Computed values

pre-reaction complex of the gas-phase reaction Al(CH₃)₃ + SiH₃OSiOSiH₃ → Al(Si(CH₃)(OSiH₃)₂)(CH₃)₂, singlet; second reactant: a molecular model of a twofold Si, which is a silylene; surface modeled: silica by ωB97X-D3(BJ) → aluminum–carbon distance for the bond that the reaction cleaves 2.06 angstrom, Mayer bond index of the Al-C bond that the reaction cleaves 0.74, Al-Si bond distance (bond that forms during the reaction) 2.82 angstrom, Mayer bond order of the Al–Si bond formed in the reaction 0.12, Si-C bond distance (bond that forms during the reaction) 2.45 angstrom, Mayer bond order of the Si–C bond formed in the reaction 0.40
dissociation of adsorbed CHCHO into adsorbed C₂H₂ and O on Ir(211) by RPBE//rev-vdW-DF2 → activation energy (Ea) relative to the adsorbed reactant state 1.33 eV
La₂Ni₂In (P4/mbm), r²SCAN geometry by r²SCAN → ⟨vF⟩ 4.24 ×10⁵ m/s
gas-phase dissociative ionization e⁻ + SiHMeCl → SiHCl⁺ + CH3 + 2 e⁻ by r2SCAN-D4//ωB97X-D3(BJ) (remark: not checked against measurements) → thermochemical threshold Eth(0 K) 11.48 eV
gas-phase dissociative ionization e⁻ + ZnEtF → ZnF + C2H5⁺ + 2 e⁻ by CCSD(T)//ωB97X-D3(BJ) (remark: not checked against measurements) → thermochemical threshold Eth(0 K) 11.23 eV
monoclinic As2Se3 (P21/c), interstitial Si, in the growth that favours it most, with chemical potentials relative to the elements of -1.05 eV for Si by r2SCAN+rVV10 with HSE06 band edges (remark: a lower state may be missing; not checked against measurements) → defect formation energy of the +3 charge state for EF at the valence band edge 0.92 eV, defect formation energy of the +2 charge state for EF at the valence band edge 0.24 eV, defect formation energy of the +1 charge state for EF at the valence band edge 1.04 eV, defect formation energy of the 0 charge state for EF at the valence band edge 1.79 eV, formation energy for EF in the middle of the band gap 1.79 eV
pristine (100) surface of TiN, reaction Mo(NtBu)2(NMe2)2 → Mo(NtBu)2(NMe2)* + NMe2* (Mo(NtBu)2(NMe2)2 = bis(tert-butylimido)bis(dimethylamido)molybdenum) at a full inhibitor layer of butylphosphonic acid (bound by BuPO3H2 → PC4H10O3* + ½ H2; 5.6 per nm²), less one molecule per cell,, slab cell with a surface area of 1.78 nm² by rev-vdW-DF2//r2SCAN+rVV10 (remark: not checked against measurements; from a constrained structure, not a true saddle) → transition-state energy relative to the separated reactants 6.87 eV, activation energy Ea referenced to the adsorbed state 7.52 eV, ETS(inhibited) − ETS(uninhibited), each at its best site 9.05 eV
H/Si(110) (H-capped everywhere but the reacting site), band of the bend of GeH bonded to Si (one mode per cell) at the reacting site after the step GeH3* → GeH* + H2(g) (at two bonded surface atoms (Si-GeH3 and Si-H)), A_cell = 1.3 nm² by r2SCAN+rVV10 (remark: the product may have lower forms) → harmonic vibrational frequency 542 cm⁻¹, harmonic wavenumber after deuteration (H → D) 414 cm⁻¹
aqueous oxidation of the Si-C bond of Si(OH)3-CH2SiH3 (a cluster model of SiC or SiCO) by H2O2 with F⁻, stepwise oxidation by 1 molar preassociated etchant with 3 added explicit waters by PBE0-D3(BJ)/SMD//B3LYP-D4 (remark: this method missed its lab check; the change with temperature is unreliable) → log₁₀(k_TST/s⁻¹) per bond (80 °C, [preassociated etchant] = 1 M) -10.2
gaseous NbF5 in the saturated vapor over solid Nb4F20, molecular solid, space group: C2/m, formula units per primitive cell: 1 by rev-vdW-DF2 (remark: this method missed its lab check on differences between like compounds; melting and decomposition are ignored; this functional's sublimation energies depend on the pseudopotentials) → mole fraction at T(P_vap = 1 Torr) 0.18
β-Ga₂O₃, diffusion of interstitial B, path: the lowest for long-range travel along one line, charge +3 by r²SCAN (remark: a rival form or path lies close; not checked against measurements) → energy barrier to migration with the cell volume changed hydrostatically by -1.5% 1.227 eV, energy barrier to migration with the cell volume changed hydrostatically by +1.5% 1.201 eV, migration energy at -2% biaxial strain in the (001) plane 1.416 eV, migration energy at +2% biaxial strain in the (001) plane 1.002 eV, hopping barrier at ε = -1% under uniaxial stress σ ∥ [100] 1.273 eV, hopping barrier at ε = +1% under uniaxial stress σ ∥ [100] 1.154 eV
the gas-phase dissociative electron attachment e⁻ + Hf(NMe2)(OEt) → Hf(NMe2) + OEt⁻ by ωB97M-V//ωB97X-D3(BJ) (remark: not checked against measurements) → thermochemical threshold Eth(0 K) 3.53 eV
gas-phase reaction Hf(CH3O)3Cp + SiH3OH → Hf(OSiH3)(CH3O)3 + CpH, second reactant: a molecular model of a lone silanol, in its smallest model; surface modeled: silica by PBE0-D3(BJ)//ωB97X-D3(BJ) (remark: not checked against measurements) → ΔH of reaction at 298 K -13.5 kJ/mol
alpha-Al2O3 (R-3c), Cl on O's site next to interstitial O, charge +1, atom: Cl with 4 Al at 2.17 to 2.30 Å and 8 O at 2.65 to 2.80 Å, part of the defect by HSE06 ΔSCF on r2SCAN geometries (remark: such values missed their lab check, which had only other elements) → Cl 2p core-level binding energy shift relative to substitutional Cl on the O site in charge state +1 0.03 eV
the gas-phase reaction HfCpCl3 + SiH(OSiH3)3 → Hf(Si(OSiH3)3)Cl3 + CpH, second reactant: a molecular model of a hydride; surface modeled: silica by PBE0-D3(BJ)//ωB97X-D3(BJ) (remark: not checked against measurements; the saddle lies below the separated products; another of the model's groups binds in the highest saddle, which may lie too low) → activation enthalpy at 298 K relative to the separated reactants on the singlet surface 217.5 kJ/mol
4H-SiC (P63mc), Cu on Si's site, 4H polytype, charge +1, spin 1, on the hexagonal site of Si, about C1 symmetry, nucleus: C with 3 Si at 1.87 to 1.90 Å and 1 Cu at 2.00 Å, 3.3 Å from the atom with the most spin by PBEsol on HSE06 geometries → isotropic ¹³C hyperfine coupling constant 9.45 MHz, dipolar part of the ¹³C hyperfine interaction, (A∥ − A_iso)/2 7.68 MHz, Voronoi spin population of the atom 0.185 electrons
InGaZnO₄ (amorphous, low density, 4.75 g/cm³), O atom (bonded to 2 In and 1 Ga at 1.85 to 2.30 Å), pristine, quenched model 3 by HSE06 on r2SCAN geometries (remark: such values missed their lab check; a learned potential made the glass) → electric quadrupole coupling constant C_Q of the O-17 nucleus 5.05 MHz
the gas-phase dissociative electron attachment e⁻ + Hacac → CH3C(CH)OH + CH3CO⁻, parent molecule: acetylacetone (enol) by r2SCAN-D4//ωB97X-D3(BJ) (remark: not checked against measurements) → thermochemical threshold Eth(0 K) 4.35 eV
gaseous Ge(SMe)4, name: tetrakis(methanethiolato)germane by ωB97X-D3(BJ) → ZPE 4.336 eV
α-SnO (P4/nmm), Sr replacing Sn (Sr_Sn) by r2SCAN+rVV10 → dNN(Sr–O) at q = 0 2.44 angstrom, distance of the Sr atom from the lattice site, charge 0 0.15 angstrom
reaction step Ta(NH)I(ad) → Ta(HI)N(ad) over ε-TaN(101̄1) with nitrogen termination by harmonic transition-state theory on optB88-vdW//rev-vdW-DF2 (remark: the same calculation in rev-vdW-DF2 missed its lab check on barriers; only an estimate, as no saddle converged) → log₁₀ of the forward rate constant kf (s⁻¹) at 200 °C -13.2, log₁₀ of the forward rate constant kf (s⁻¹) at 300 °C -8.5, log₁₀ of the forward rate constant kf (s⁻¹) at 400 °C -5.2, log10 of the reverse rate constant in s⁻¹ at 300 °C 8.1
the gas-phase reaction Rh(EtCp)(chd) + H2 → RhH(chd) + EtCpH, chd: 1,3-cyclohexadiene by ωB97M(2)//PBE0-D3(BJ) (remark: not checked against measurements) → enthalpy change of the reaction at 298 K 275.8 kJ/mol
symmetric Ru(0001)/a-Al₂O₃/Ru(0001) capacitor structure, heterointerface 1 by LAK (remark: one small model of the interface; the same calculation in HSE06 failed its lab check on electron barriers) → valence band offset between the electrode Fermi level and the oxide VBM 2.43 eV
a-Si₃N₄ with 4.3 NH₂/nm² and 4.3 NH/nm², etch step (*N)2SiF2 + HF(g) + NH3(g) → (*N)SiF3 + *NH + NH3(g) (HF breaking the Si-N back bond, with NH3 as the proton's relay; once the site has reacted with 1 HF), 1.16 nm² slab cell, reaction at the Si with starting bonds of 1.59 and 1.61 Å to F and 1.73 and 1.75 Å to N, of which the 1.75 Å one is cleaved by RPBE//r2SCAN+rVV10 (remark: not checked against measurements; its edge-sharing tetrahedra may be unusually reactive; one patch of a glass that a learned potential made; one site of one small amorphous model; the surface is metastable, as it has a lower form) → ΣE(isolated products) − ΣE(isolated reactants) -1.10 eV, ΔE (separated reactants → adsorbed products) -1.20 eV, desorption energy of the gas-phase product 0.10 eV